Calculated properties

DFT (r2SCAN) predicts that Ar at the Σ7 [-111] symmetric tilt boundary with a (321) boundary plane in bcc Mo (one solute atom per 0.93 nm²) (remark: this method missed its lab check) has a minimum segregation energy over all sites, relative to a substitutional site in bulk Mo (negative if bound) of -2.19 eV.